Crystal & Symmetry & System & Functional & Remark & Result \\
\hline
In2AlBSb4 & P1 & V_In^0 (site 1 of 2), 32-atom cell & r2SCAN meta-GGA & - & density of states within about 0.4 eV of the Fermi level 0.236 states/eV per atom \\
RbAu2PSe4 & I222 & - & GAM & - & electron effective mass 0.33 electron masses \\
TiRh2Al3 & P4/mmm & (110)-oriented surface, 8.3 Å film & r2SCAN meta-GGA & - & mean distance to the nearest neighbour 2.553 Å; distance between the film's outermost nuclei 6.449 Å; shortest distance between two atoms 2.475 Å \\
Nb2Co3Cu & Ama2 & (110)-oriented surface, 8.5 Å film & HSE12s & - & work function 3.84 eV \\
TaIrRh & P63/mmc & (10-10)-oriented surface, 7.6 Å film & PET-OMAD-S (machine-learned potential) & - & surface energy 2.65 J/m² \\
AuAg8In3 & P3m1 & In_Au^0, 48-atom cell & GGA-PBEsol & doubtful & density of states within about 0.4 eV of the Fermi level 0.247 states/eV per atom \\
La2AlSi & Pmc21 & - & HSE06 hybrid DFT & - & density of states within about 0.2 eV of the Fermi level 0.790 states/eV per atom \\
CsKPdH2 & I4mm & (110)-oriented surface, 12.0 Å film & HSE06 hybrid DFT & - & calculated band gap 1.91 eV \\
Cu3Nb2O8 & P-1 & Cr_Cu (site 1 of 2), 1 in 6 & HSE06 hybrid DFT & not the ground state & calculated gap between filled and empty levels 0.365 eV; net spin moment of the cell 7 μB; largest spin moment on one atom 2.579 μB \\
vanadium metal & Pm-3n & - & r2SCAN meta-GGA & - & density of states within about 0.4 eV of the Fermi level 1.276 states/eV per atom \\
β-MoGe2 & I4/mmm & - & HSE03 & - & density of states within about 0.4 eV of the Fermi level 0.132 states/eV per atom \\
CoCuIn2 & P6/mmm & Cd_In (next to 6 Cu), 1 in 18 & r2SCAN+rVV10 & doubtful & net spin moment of the cell 13.19 μB \\
AgCdHgAlS4 & Ama2 & - & HSE06 hybrid DFT & - & hole mass (harmonic mean over directions) 0.460 m_e; energy of mixing from AgCd2AlS4 and AgHg2AlS4 in the Ama2 structure -3.086 meV/atom \\
NbCoCuIn & F-43m & - & MACE-MPA-0 (machine-learned potential) & without LO-TO splitting & highest zone-center phonon 183 cm⁻¹ \\
AgCu2BiF8 & I-4 & - & HSE06 hybrid DFT & - & calculated gap between filled and empty levels 3.178 eV; largest spin moment on one atom 0.826 μB \\
L12 Ni3Fe & Pm-3m & Re_Fe, 1 in 8 & GGA-PBEsol & - & density of states within about 0.4 eV of the Fermi level 0.942 states/eV per atom; spin polarisation near the Fermi level -48.73 %; net spin moment of the cell 34.16 μB; largest spin moment on one atom 3.002 μB \\
InSb5Se4Te5 & Cm & - & HSE06+D3 & - & calculated band gap 0.55 eV \\
Ti4AlSiC2 & P-6m2 & (11-20)-oriented surface, 6.1 Å film & GGA-PBEsol & - & work function 3.20 eV \\
RhAl3 & P63/mmc & (11-20) surface, 10.6 Å film & r2SCAN meta-GGA & - & mean distance to the nearest neighbour 2.481 Å; distance between the film's outermost nuclei 8.769 Å; shortest distance between two atoms 2.362 Å \\
In2Ga2P3As & Amm2 & - & r2SCAN meta-GGA & - & lattice constant a 4.046 Å; lattice constant b 8.066 Å; lattice constant c 11.54 Å \\
Sc2SbSe & Pnma & (001)-oriented surface, 20.2 Å film & r2SCAN meta-GGA & - & surface energy 1.34 J/m² \\
ZrSnS4 & Pmc21 & sheet, 2 layers & LAK & - & ionization energy 7.05 eV \\
Y5Ag2In & I4/mcm & Mg_In, 1 in 4 & r2SCAN meta-GGA & - & lattice constant a 8.077 Å; lattice constant c 13.46 Å; mean distance from the doped site to its 10 nearest neighbours 3.417 Å; change in volume per atom 0.689 % \\
Bi2InSb3Te9 & P3m1 & F_i^0, 45-atom cell, from the pure elements & DFT-LDA & doubtful: it includes the strain energy of another functional's geometry & formation energy -2.62 eV \\